DFT results

Formula	Space group	Case	expt.	Method	Remark	Result
In2AlP2Sb	P-3m1	neutral Al vacancy, 24-atom cell	-	LDA	-	density of states within about 0.4 eV of the Fermi level 0.407 states/eV per atom
tetragonal TiCuAl₄	#139	Si substituting for Al, 1/16 substitution	-	GGA-PBEsol	doubtful	density of states within about 0.4 eV of the Fermi level 0.663 states/eV per atom
B2 IrAl	#221	-	-	GGA-PBEsol	doubtful	density of states within about 0.4 eV of the Fermi level 0.258 states/eV per atom
hexagonal TiPdGe	#189	Sn substituting for Ge (next to 6 Pd and 3 Ti), 1/9 substitution	-	MS2	-	density of states within about 0.4 eV of the Fermi level 0.603 states/eV per atom
HgCr2S4	I41/amd	-	-	GGA-PBEsol	doubtful	density of states within about 0.4 eV of the Fermi level 0.092 states/eV per atom; spin polarisation near the Fermi level 39.39 %
zirconium carbosulfide MAX phase	-	Cl substituting for S, x_Cl = 25%	-	vdW-DF-cx	-	density of states within about 0.4 eV of the Fermi level 0.300 states/eV per atom
trigonal ordered ZrSe₀.₅Te₁.₅	#156	Nb substituting for Zr (next to 6 Te), x_Nb = 12.5%	-	PBE+D3(BJ)	-	density of states within about 0.4 eV of the Fermi level 0.543 states/eV per atom
triclinic Hf₇ZrCN₇	#1	neutral N vacancy (site 1 of 7), 32 atoms/cell	-	GGA-PBEsol	-	density of states within about 0.4 eV of the Fermi level 0.257 states/eV per atom
hexagonal LiAuSn	#194	-	-	PBE+D3	-	density of states within about 0.4 eV of the Fermi level 0.283 states/eV per atom
trigonal ordered Sn₀.₃₇₅Si₀.₁₂₅Ge₀.₅	#156	-	-	GGA-PBEsol	-	density of states within about 0.4 eV of the Fermi level 0.171 states/eV per atom
C15b MgCu₄Sn	-	-	-	MS2	-	density of states within about 0.4 eV of the Fermi level 0.193 states/eV per atom
delta-hafnium nitride	-	neutral H interstitial, 32 atoms/cell	-	LAK	-	density of states within about 0.4 eV of the Fermi level 0.270 states/eV per atom
orthorhombic CaCdZn	#46	Au substituting for Cd, x_Au = 25%	-	GGA-PBE	-	density of states within about 0.4 eV of the Fermi level 0.560 states/eV per atom
trigonal WRuN₂	#156	neutral C interstitial, 32 atoms/cell	-	r²SCAN	-	density of states within about 0.4 eV of the Fermi level 0.426 states/eV per atom
orthorhombic ordered Ta₀.₅Nb₀.₅WO₄	#35	-	-	GGA-PBE	-	density of states within about 0.4 eV of the Fermi level 0.368 states/eV per atom
orthorhombic HfTa₂Si₆	#21	neutral antisite Ta on the Hf sublattice, 36 atoms/cell	-	GGA-PBEsol	-	density of states within about 0.4 eV of the Fermi level 0.265 states/eV per atom
rutile VO2	P42/mnm	-	-	GGA-PBEsol	-	density of states within about 0.4 eV of the Fermi level 0.536 states/eV per atom; spin polarisation near the Fermi level 70.66 %; largest spin moment on one atom 0.795 μB
tetragonal SrRuO₃ (SRO)	#140	-	SrRuO3 (perovskite, Pnma): ordered moment 1.4 μB (for Ru, neutron diffraction)	GGA-PBEsol	-	density of states within about 0.4 eV of the Fermi level 0.573 states/eV per atom; spin polarisation near the Fermi level -16.95 %; largest spin moment on one atom 1.103 μB
monoclinic WO₂ (tungsten dioxide)	#14	-	-	revTPSS	-	density of states within about 0.4 eV of the Fermi level 0.224 states/eV per atom
monoclinic ordered Hf₁.₅Ti₁.₅CN₂	#8	neutral Ti vacancy (next to 2 C and 4 N), 36 atoms/cell	-	r²SCAN	-	density of states within about 0.4 eV of the Fermi level 0.236 states/eV per atom
LaFe4P12	Im-3	neutral P vacancy, 34-atom cell	-	GGA-PBEsol	-	density of states within about 0.4 eV of the Fermi level 0.244 states/eV per atom
FePtNi6	P4/mmm	neutral Fe vacancy, 32-atom cell	-	LDA	-	density of states within about 0.4 eV of the Fermi level 1.326 states/eV per atom; spin polarisation near the Fermi level -45.12 %; net spin moment of the cell 23.16 μB; largest spin moment on one atom 2.776 μB
monoclinic Ta₃CN₂	#8	P substituting for N (site 1 of 2), 1/12 substitution	-	GGA-PBE	-	density of states within about 0.4 eV of the Fermi level 0.419 states/eV per atom
LaNi2P2	I4/mmm	S substituting for P, 5.56% S	-	r²SCAN	-	density of states within about 0.4 eV of the Fermi level 0.552 states/eV per atom
tetragonal V₃Si (trivanadium silicide)	#131	Ta substituting for vanadium (next to 4 Si and 10 V), +1.5% equibiaxial strain parallel to (001), Ta doping level 8.33%	-	r²SCAN	doubtful	density of states within about 0.4 eV of the Fermi level 1.072 states/eV per atom
milotaite (PdSbSe)	-	-	-	revTPSS	-	density of states within about 0.4 eV of the Fermi level 0.411 states/eV per atom
hexagonal Sr₂PtAgAs₂	#187	Au substituting for Ag, 1/4 substitution	-	GGA-PBE	doubtful	density of states within about 0.4 eV of the Fermi level 0.344 states/eV per atom
monoclinic C₂Si₃	#8	B substituting for Si (site 2 of 6), x_B = 8.33%	-	r²SCAN	-	density of states within about 0.4 eV of the Fermi level 0.029 states/eV per atom
B2 LuAu	-	Zr substituting for Lu, x_Zr = 25%	-	PBEsol+SOC	-	density of states within about 0.4 eV of the Fermi level 0.727 states/eV per atom
orthorhombic Hf₂Mo₂CN	#65	B substituting for N, 1/4 substitution	-	GGA-PBEsol	-	density of states within about 0.4 eV of the Fermi level 0.601 states/eV per atom
trigonal MoRu₂Ir₂Al₄	#156	neutral Al vacancy (next to 6 Al and 4 Ir), 36 atoms/cell	-	r²SCAN	doubtful: a label or description may not fit the structure that was computed	density of states within about 0.4 eV of the Fermi level 0.619 states/eV per atom
SnSi2Ge3	P3m1	neutral Si vacancy (site 2 of 2), 24-atom cell	-	WC	-	density of states within about 0.4 eV of the Fermi level 0.194 states/eV per atom